DFT results

Zr2CuAs4 (space group P-4m2, #115) ((001)-plane biaxial strain: +0.75%) was studied in MACE-MPA-0 (machine-learned potential), where its lowest optical phonon at the zone centre (negative if imaginary) equals 83.12 cm⁻¹.

NaBiS2 (space group R-3m) was studied in r2SCAN+D4, where its lowest optical phonon at the zone centre (negative if imaginary) equals -81.73 cm⁻¹, its mean electronic relative permittivity equals 6.569, its long-wavelength refractive index (mean over directions) equals 2.563 and its birefringence (extraordinary less ordinary index) equals -0.836.

Within DFT (r2SCAN), LaAuO2 (space group R-3m) (at 8 GPa) is found to have a static permittivity of 11.5.

Within DFT (PBEsol), MnZn12 (space group Im-3, #204) (with the lattice vectors of MnAl12) is found to have a net moment of 0.22 μB/atom.

Within DFT (PBEsol), BaPdO3 (space group P6_3mc, #186) is found to have a volume of 14.8 Å³/atom.

MnAg2AuS4 (space group I-42m, #121) was studied in DFT-LDA, where its density of states within about 0.2 eV of the Fermi level equals 0.473 states/eV per atom, its spin polarisation near the Fermi level equals 63.48 % and its largest spin moment on one atom equals 2.246 μB.

Within EAM (force field), Ti3CuAl2 (space group P4/mmm, #123) is found to have an elastic constant C44 of 39.65 GPa, a Poisson's ratio (Hill average) of 0.348, a longitudinal speed of sound in a polycrystal of 5.182 km/s, a transverse speed of sound in a polycrystal of 2.504 km/s and an elastic Debye temperature of 329.4 K.

Within DFT (r2SCAN), Lu6TeS12 (space group R-3, #148) is found to have an energy of formation of -1.75 eV/atom.